Calculated properties

Q: What does r2SCAN+D3(BJ) give for RbAlTe₂ in No. 15?
A: The CBM effective mass is 0.73 mₑ.

Q: What does r²SCAN give for Sr2Ag2CoO2S2 in I4/mmm?
A: The net spin moment is 0.30 μB per atom.